DFT results

1. ScZrNiZn (space group P4mm): WC DOS near EF (about ±0.4 eV) 0.890 states/eV per atom
2. Ti3CuAl2 (space group P2/m): DFT (PBEsol) electron-phonon resistivity at 300 K 32.7 uOhm cm
3. rhombohedral Ge3Si11 (space group R3m), +2.4% [1-100] uniaxial strain: DFT (PBEsol) computed Eg 0.27 eV
4. triclinic Cu2InAlOSe3 (space group P1): DFT (PBEsol) GH 23.26 GPa, VRH Young's modulus 62.99 GPa, ν_VRH 0.354, longitudinal sound velocity vl (polycrystalline) 4.300 km/s, transverse sound velocity vt of the polycrystalline aggregate 2.043 km/s, Debye temperature from elastic constants 254.5 K
5. LiTaF6 (space group Fm-3m), on the lattice of LiVF6: r²SCAN+D3(BJ)-ATM (remark: without LO-TO splitting) highest-frequency Γ mode without LO–TO splitting 769 cm-1
6. tetragonal BVO4 (space group I41/amd): DFT (PBEsol) Debye temperature from elastic constants 1046 K
7. tetragonal SnSi3 (space group P-4m2), +3% uniaxial deformation along [100], cell otherwise fixed: DFT-LDA (remark: doubtful: the gap is so narrow that the bands may be crossed or inverted) computed Eg 0.09 eV
8. trigonal B6P2AsSb3 (space group P3m1), (10-10) in-plane biaxial strain of -2.4%: PET-MAD-S 1.6 (machine-learned potential) E_strain 18.43 meV atom⁻¹, average in-plane stress (tensile positive) -8.517 GPa